TaWS₃Te [P3m1], neutral S interstitial (Sᵢ), periodic cell with 24 atoms; revTPSS; electronic DOS in a window of about ±0.4 eV centered on the Fermi energy: 0.546 states/eV per atom
ZrTiS₂Se₂ [P3̄m1], P-on-Se substitution (P_Se), 12.5% P substitution; LDA; electronic DOS in a window of about ±0.4 eV centered on the Fermi energy: 0.242 states/eV per atom
SnSi2CGe2 [P1], P substituting for C (3-fold site), 1 in 6; PBEsol; electronic DOS in a window of about ±0.4 eV centered on the Fermi energy: 0.185 states/eV per atom
Li₅ScN₂Te [P4/mmm]; LDA (remark: doubtful); electronic DOS in a window of about ±0.4 eV centered on the Fermi energy: 0.074 states/eV per atom
Re₃As₂S₃ [P6̄2m]; PBEsol; electronic DOS in a window of about ±0.4 eV centered on the Fermi energy: 0.635 states/eV per atom
PbPd₂As₂ [P4/nmm]; SCAN; electronic DOS in a window of about ±0.4 eV centered on the Fermi energy: 0.443 states/eV per atom
RuMnO4 [Cmmm]; PBEsol (remark: doubtful); electronic DOS in a window of about ±0.4 eV centered on the Fermi energy: 0.506 states/eV per atom; spin polarization near EF: 10.76 %; highest spin moment of any atom: 2.432 Bohr magnetons
LiOsO₃ [R3̄c]; r2SCAN; electronic DOS in a window of about ±0.4 eV centered on the Fermi energy: 0.552 states/eV per atom
Hf₂ZrC₂N [P2/m]; r2SCAN; electronic DOS in a window of about ±0.4 eV centered on the Fermi energy: 0.171 states/eV per atom
Ta₂WMoAl₁₂ [Pmmm]; LAK (remark: doubtful); electronic DOS in a window of about ±0.4 eV centered on the Fermi energy: 0.337 states/eV per atom
half-Heusler LuPtBi, Ni-on-Pt substitution (Ni_Pt), 12.5% Ni substitution; PBEsol; electronic DOS in a window of about ±0.4 eV centered on the Fermi energy: 0.100 states/eV per atom
Nb6PbSn [Pm-3], neutral Sn vacancy, 32-atom cell; PBE (remark: doubtful: the average over energy may be far from the value at the Fermi level itself, and can even change the other way); electronic DOS in a window of about ±0.4 eV centered on the Fermi energy: 1.203 states/eV per atom
SrZrNi4P4 [C2/m], neutral Ni-on-P antisite (site 1 of 2), 30-atom cell; PBE; electronic DOS in a window of about ±0.4 eV centered on the Fermi energy: 0.474 states/eV per atom
B₂CTe [R3m], As-on-Te substitution (As_Te), 25% As substitution; LDA; electronic DOS in a window of about ±0.4 eV centered on the Fermi energy: 0.173 states/eV per atom
Co₂HfSi₂ [I4/mmm], Ge-on-Si substitution (Ge_Si), 1/10 substitution; RPBE; electronic DOS in a window of about ±0.4 eV centered on the Fermi energy: 0.544 states/eV per atom
Ti₆GaAlC₂ [P4/mmm]; PBE; electronic DOS in a window of about ±0.4 eV centered on the Fermi energy: 0.648 states/eV per atom
MnZn₅O₆ [P3m1], Ga-on-Zn substitution (Ga_Zn) (site 4 of 5), 6.67% Ga substitution; PBEsol (remark: doubtful); electronic DOS in a window of about ±0.4 eV centered on the Fermi energy: 0.067 states/eV per atom; spin polarization near EF: 38.29 %
Nb₂AlC MAX phase, B-on-C substitution (B_C), 1/8 substitution; PBE; electronic DOS in a window of about ±0.4 eV centered on the Fermi energy: 0.355 states/eV per atom
C15 ZrV2 [Fd-3m], Ti substituting for Zr, 25% Ti; LAK; electronic DOS in a window of about ±0.4 eV centered on the Fermi energy: 1.770 states/eV per atom
TaWS₄ [P6̄m2], Cl-on-S substitution (Cl_S) (next to 3 Ta), 25% Cl substitution; PBE (remark: doubtful: the average over energy may be far from the value at the Fermi level itself, and can even change the other way); electronic DOS in a window of about ±0.4 eV centered on the Fermi energy: 0.025 states/eV per atom
Zr₅Al₂C₃ [C2/m], P-on-C substitution (P_C) (site 2 of 2), 1/9 substitution; r2SCAN; electronic DOS in a window of about ±0.4 eV centered on the Fermi energy: 0.330 states/eV per atom
TiMoSe₄ [P6̄m2], Bi-on-Mo substitution (Bi_Mo), 1/4 substitution; GFN1-xTB (tight binding) (remark: doubtful: it relaxed to a cell whose proportions differ from the given one's by over 8%); electronic DOS in a window of about ±0.4 eV centered on the Fermi energy: 0.893 states/eV per atom
NbMoV₈Si₆ [I4̄2m]; vdW-DF2; electronic DOS in a window of about ±0.4 eV centered on the Fermi energy: 0.819 states/eV per atom; mixing energy relative to NbV₄Si₃ and MoV₄Si₃ in the I4/mcm structure: -4.862 meV/atom
TiN, S-on-N substitution (S_N), 1/16 substitution; SCAN; electronic DOS in a window of about ±0.4 eV centered on the Fermi energy: 0.394 states/eV per atom